| crystal | system | theory | average distance between the defect Na atom and 4 neighboring O atoms [Å] |
|---|---|---|---|
| ZnO | nearest-neighbor Ag_Zn–Na_Zn pair, charge state -1, Cs symmetry | PBEsol at r2SCAN's lattice | 2.202 |